Computed values

| crystal | space group | case | functional | remark | ¹⁷O isotropic hyperfine coupling constant [MHz] | electron–nuclear dipolar coupling constant T for ¹⁷O (A∥ = A_iso + 2T) [MHz] | oxygen-17 quadrupole coupling constant (QCC) [MHz] | net unpaired spin inside the atomic Voronoi polyhedron [electrons] |
|---|---|---|---|---|---|---|---|---|
| HfO2 | Pca21 | C on O's site next to C on O's site, charge -1, spin 1/2, on the O site with 4 Hf at a mean 2.18 Å and the O site with 4 Hf at a mean 2.18 Å, about C1 symmetry, nucleus: O with 4 Hf at 2.12 to 2.22 Å, 2.83 Å from the atom with the most spin | DD-PBE0 on HSE06 geometries | the electron may be partly the host's own | -6.34 | -1.62 | -1.41 | 0.011 |